DFT results

PBEsol ΔSCF on r2SCAN geometries gives P on N's site next to interstitial F in wurtzite GaN (P63mc) (charge -1, atom: P with 4 Ga at 2.15 to 2.25 Å and 1 F at 2.37 Å, part of the defect) (remark: such values missed their lab check, which had only other elements) a P 2p XPS chemical shift vs. P on the Ga site (q = +2) of -6.29 eV.
HSE06 ΔSCF on r2SCAN geometries gives carbon-site phosphorus adjacent to oxygen at an interstitial site (P(C)–O(i)) in 4H-SiC (P6_3mc, No. 186) (4H polytype, charge -1, on the C site with 4 Si at 1.89 Å, atom: P with 4 Si at 2.14 to 2.19 Å, part of the defect) (remark: such values missed their lab check, which had only other elements) a P 2p XPS chemical shift vs. P on the Si site (q = +1) of -4.10 eV.
HSE06 ΔSCF on r2SCAN geometries predicts that silicon-site phosphorus adjacent to silicon-site zirconium (PSi–ZrSi) in alpha-quartz SiO2 (charge +1, atom: P with 4 O at 1.51 to 1.54 Å, part of the defect) (remark: such values missed their lab check, which had only other elements) has a P 2p XPS chemical shift vs. P on the Si site (q = +1) of -0.47 eV.
HSE06 ΔSCF on r2SCAN geometries predicts that silicon-site phosphorus adjacent to hydrogen at an interstitial site (P(Si)–H(i)) in zincblende SiGe (F-43m, No. 216) (an ordered alloy, charge 0, atom: P with 1 H at 1.49 Å and 4 Ge at 2.38 to 2.73 Å, part of the defect) (remark: such values missed their lab check, which had only other elements; one k-point can split like atoms by about 0.3 eV) has a P 2p XPS chemical shift vs. P on the Ge site (q = +1) of -0.53 eV.
PBEsol ΔSCF on r2SCAN geometries predicts that oxygen-site fluorine adjacent to silicon-site phosphorus (FO–PSi) in sinoite (Si2N2O) (charge -2, atom: P with 2 N at 1.78 to 1.81 Å and 1 Si at 2.25 Å, part of the defect) (remark: such values missed their lab check, which had only other elements) has a P 2p XPS chemical shift vs. P on the Si site (q = +1) of -6.90 eV.
r2SCAN ΔSCF predicts that antisite phosphorus on the gallium sublattice (PGa) in zincblende GaP (charge 0, atom: P with 3 P at 2.22 Å, part of the defect) (remark: such values missed their lab check, which had only other elements) has a ΔBE(P 2p) vs. defect-free bulk of 1.30 eV, a P 2p initial-state CLS vs. defect-free bulk of 1.31 eV and a core-hole screening component of the phosphorus 2p XPS chemical shift vs. the defect-free crystal of -0.01 eV.
PBEsol ΔSCF on r2SCAN geometries predicts that phosphorus-site gallium (GaP) in zincblende InP (charge -2, atom: P with 4 In at 2.53 to 2.60 Å, 4.2 Å from the defect) (remark: such values missed their lab check, which had only other elements; one k-point can split like atoms by about 0.3 eV) has a ΔBE(P 2p) vs. defect-free bulk of -0.53 eV.
PBEsol ΔSCF on r2SCAN geometries gives sulfur-site phosphorus adjacent to a sulfur monovacancy (PS–VS) in molybdenite (MoS2) (P6_3/mmc, No. 194) (2H polytype, at the measured lattice, charge -1, atom: P with 3 Mo at 2.40 to 2.46 Å and 2 S at 3.07 to 3.09 Å, part of the defect) (remark: such values missed their lab check, which had only other elements) a P 2p XPS chemical shift vs. P on the S site (q = -1) of 0.04 eV.
HSE06 ΔSCF on r2SCAN geometries predicts that P on Si's site next to P on Si's site in beta-Si3N4 (P63/m) (charge -2, atom: P with 2 N at 1.79 to 1.80 Å and 1 Si at 2.23 Å, part of the defect) (remark: such values missed their lab check, which had only other elements) has a P 2p XPS chemical shift vs. P on the Si site (q = +1) of -6.67 eV.